formula & symmetry & system & functional & remark & result & experimental value \\
\hline
MgMn$_{2}$O$_{8}$ & P-3m1 & nanosheet, 1L & r²SCAN+rVV10 & - & formation energy per atom -1.46 eV/atom & - \\
hexagonal GaTe & - & point defect Pt$_{Te}$, 1 out of 16 & rVV10 & - & density of states within about 0.4 eV of the Fermi energy 0.083 states/eV per atom & - \\
Y$_{3}$AlSe$_{2}$ & Immm & (001) face, 19.0 Å thin film & DFT (LDA) & - & density of states within about 0.2 eV of the Fermi energy 0.302 states/eV per atom & - \\
TiRuO$_{3}$ & P2$_{1}$/m & (001) face, 13.4 Å thin film & PBEsol+U & - & electron affinity (EA) 4.32 eV & - \\
CsHgTlCl$_{6}$ & P312 & (11-20) face, 3.4 Å thin film & DFT-PBEsol & - & electron affinity (EA) 4.31 eV & - \\
6H-ZnS & - & point defect Sc$_{Zn}$ (site 2 of 3), 1 out of 18 & DSH & doubtful: the k-mesh, or the interpolation on it, may be too coarse & calculated largest E$_{g}$ near the Fermi energy 3.340 eV; max. atomic spin moment m$_{s}$ 0.410 μ_B & undoped ZnS (6H, P63mc): band gap 3.84 eV \\
In2Ga3AlSb6 & P-4m2 & Ge substituting for Sb (site 1 of 3), 1 in 12 & DFT-r2SCAN & - & lattice parameter a 4.416 angstrom; lattice parameter c 18.74 angstrom; average bond length at the dopant site (4 nearest neighbors) 2.493 angstrom; relative change in volume per atom -1.799 % & - \\
SeS$_{2}$ & P1 & point defect I$_{S}$ (site 1 of 4), with 6.25% iodine & r²SCAN+D3(BJ) & - & total spin magnetic moment of the cell 1 μ_B; max. atomic spin moment m$_{s}$ 0.325 μ_B & - \\
phi-AgIn2 & I4/mcm & Na substituting for In, 1 in 16 & DFT-PBEsol & - & density of states within about 0.4 eV of the Fermi energy 0.383 states/eV per atom & - \\
PtPbAsO$_{6}$ & P312 & point defect H$_{i}^{×}$, 27-atom supercell & optB88-vdW & - & density of states within about 0.4 eV of the Fermi energy 0.307 states/eV per atom & - \\
Fr4TeO5 & I4 & Nb substituting for Te, 1 in 4 & DFT-HSE06 & - & lattice parameter a 9.108 angstrom; lattice parameter c 6.246 angstrom; average bond length at the dopant site (5 nearest neighbors) 1.931 angstrom; relative change in volume per atom -0.078 % & - \\
AsSe$_{2}$ & - & point defect V$_{Se}^{×}$ (next to 1 As) in a sheet, 30-atom supercell & HISS & doubtful & ionization potential 5.65 eV & - \\
In$_{3}$Sb$_{2}$ & P-3m1 & - & MGGAC & - & density of states within about 0.2 eV of the Fermi energy 0.340 states/eV per atom & - \\
Mo4GaTe4S4 & I-4m2 & Se substituting for S, 1 in 8 & DFT-PBEsol & - & lattice parameter a 7.443 angstrom; lattice parameter c 10.53 angstrom; average bond length at the dopant site (3 nearest neighbors) 2.482 angstrom; relative change in volume per atom 0.191 % & - \\
PoSbBr & P3m1 & sheet, 1 layer & PET-MAD-S 1.6+D3(BJ) (machine-learned potential) & - & cleavage energy 0.39 J m-2 & - \\
Ta3S5 & P1 & Cl substituting for S (site 7 of 10), 1 in 20 & DFT-HSE06 & - & calculated energy gap between occupied and unoccupied states 0.000 eV & - \\
Ga$_{3}$Al$_{2}$As$_{4}$Sb & Cm & point defect V$_{Ga}^{×}$ (site 3 of 3), relative to the pure elements, supercell of 30 atoms & DFT-HSE06 & doubtful: it includes the strain energy of another functional's geometry & energy of formation 3.25 eV & - \\
ZrNiGe2 & P4/nmm & Hf substituting for Zr, 1 in 8 & HISS & - & density of states within about 0.4 eV of the Fermi energy 0.394 states/eV per atom & - \\
RaAg$_{2}$SnSe$_{4}$ & I222 & point defect Se$_{Ag}^{×}$, relative to the pure elements, supercell of 32 atoms & DFT-r2SCAN & - & energy of formation 1.08 eV & - \\
Ca$_{2}$Zn$_{3}$ & Immm & point defect Al$_{Zn}$ (site 1 of 2), with 16.7% aluminum & DFT (LDA) & - & density of states within about 0.4 eV of the Fermi energy 0.525 states/eV per atom & - \\
NiSe$_{2}$ & I4$_{1}$/amd & - & MACE-MPA-0 (machine-learned potential) & - & formation energy per atom -0.24 eV/atom & NiSe2 (Pa-3): formation enthalpy -26 kcal/mol, or -0.376 eV/atom (298 K) \\
FeCo3Ge & Cmcm & (110) surface, 7.6 Å film & DFT-r2SCAN & - & WF 4.39 eV & - \\
Zr$_{6}$VGa$_{2}$ & - & (10-10)-oriented film, roughly 13 angstroms thick, using the ordered phase's crystallographic axes, outermost gallium atoms replaced by aluminum & HISS & doubtful & magnetic moment 0.19 μB per atom & - \\
Zr$_{5}$Sb$_{3}$Se & P6$_{3}$/mcm & point defect P$_{Se}$, 1 out of 4 & SOGGA & - & energy of substitution -0.53 eV & - \\